| crystal | space group | theory | result |
|---|---|---|---|
| Ti3NbN4 | Pmm2, No. 25 | GAM | magnetic moment 0.22 Bohr magnetons per atom |
| HfNb2Mo3 | Cmmm, No. 65 | DFT-PBEsol | longitudinal sound velocity v_l (polycrystalline) 5.258 km/s; speed of sound (shear waves, polycrystal) 2.515 km/s; elastic Debye temperature θ_D 329.3 K |